When the Ti adatom on Al-terminated D022 Al3Ti(103) (ideal cut, lowest-energy termination) is calculated with RPBE (remark: not checked against measurements; its lowest form is Ti on Al's site plus Al adatom; uses lower magnetic states in which it wasn't relaxed; this ideal face wouldn't be stable in equilibrium), the effective formation energy (stoichiometric bulk reference, 300 °C) is 0.87 eV.
When the Al adatom on Al-terminated D023 Al3Zr(001) (bulk-terminated, minimum-surface-energy termination) is calculated with RPBE (remark: not checked against measurements; this ideal face wouldn't be stable in equilibrium), the effective formation energy (stoichiometric bulk reference, 300 °C) is 0.09 eV.
We ran DFT-PBEsol on a Pd vacancy defect in Pd$_{2}$Si (P-62m) (remark: the same calculation in r2SCAN missed its lab check on diffusion in compounds; the crystal distorts easily, so it may depend on the cell) and found that its effective defect formation energy in the stoichiometric compound at 300 °C is 1.11 eV.
We ran DFT-PBEsol on the Pt vacancy in the terminating Pt layer of I4/mmm Pt$_{2}$Si(101) (bulk-terminated, minimum-surface-energy termination) (remark: not checked against measurements; this ideal face wouldn't be stable in equilibrium) and found that its effective formation energy (stoichiometric bulk reference, 300 °C) is -0.10 eV.